First-principles data

Crystal; Symmetry; Case; Functional; Remark; Result
Rb₂Cu₂TiS₄; P4₂/mcm, #132; +0.5% biaxial strain in the (001) plane; PBEsol; doubtful; hole effective mass mh* harmonically averaged over directions 1.176 m_0
NbNi; Pmma, #51; -1.2% uniaxial strain along [001]; TM; -; volume per atom 13.9 Å³/atom
MgCd₂Zn₃Te₆; Cm, #8; -2.25% biaxial strain in the (010) plane; HSE06; -; theoretical bandgap 1.85 eV
Ni₁₂AlSb₃; P4/mmm, #123; -; SevenNet-0 (machine-learned potential); -; enthalpy of formation -0.23 eV/atom